PBEsol on HSE06 geometries run on AlN, boron–lithium complex (B_Al–Li_Al), charge -1, spin 1/2, about C1 symmetry, nucleus: B with 4 N at 1.60 to 1.67 Å, part of the defect, 1.6 Å from the atom with the most spin finished: isotropic hyperfine parameter a for ¹¹B = -16.5 MHz, dipolar hyperfine coupling T of ¹¹B (A∥ = a_iso + 2T) = 1.91 MHz, ¹¹B quadrupolar coupling constant CQ = 0.36 MHz, site spin magnetisation (Voronoi-cell integration) = -0.006 electrons
r²SCAN on HSE06 geometries run on h-BN, beryllium–vacancy complex (Be_B–Va_N), at the measured lattice, charge +1, spin 1/2, about Cs symmetry, nucleus: B with 3 N at 1.40 to 1.48 Å, 2.57 Å from the atom with the most spin, mean of 2 alike (remark: this charge is never the stable one; in a test radical the isotropic part was over 25% off the all-electron value) finished: isotropic hyperfine parameter a for ¹¹B = 7.05 MHz, dipolar hyperfine coupling T of ¹¹B (A∥ = a_iso + 2T) = 1.03 MHz